DFT results

Formula  Symmetry  Case  Method  Result
NiLaSi2  #63  (001) surface plane, film thickness 6.1 Å  PET-OMat-S (machine-learned potential)  specific surface energy 1.3 J/m²
ordered In0.75Ga0.25Se  #6  atomically thin sheet, 2-layer-thick film  r²SCAN+D3(BJ)  electron band mass 0.17 m_e